free-standing (101) slab of tetragonal (P42/nmc) ZrO2 with 6 cation layers, indexed on a 3.6 × 3.6 × 5.2 Å cell, bare, doped with 1 Si for Zr per 45 Å² cell, dopants in the second cation layer / r2SCAN+rVV10 (remark: this method missed its lab check) / seg. energy vs. mid-slab position (negative = favourable): -0.141 eV per Si
free-standing (101) slab of tetragonal (P42/nmc) Hf0.5Zr0.5O2 with 6 cation layers, indexed on a 3.6 × 3.6 × 5.2 Å cell, Hf and Zr in alternate planes, bare, doped with 1 Si for Hf per 45 Å² cell, dopants in the outermost cation layer / PBEsol on r2SCAN+rVV10 geometries (remark: the same calculation in r2SCAN+rVV10 missed its lab check; the doped film is only metastable) / seg. energy vs. mid-slab position (negative = favourable): -0.026 eV per Si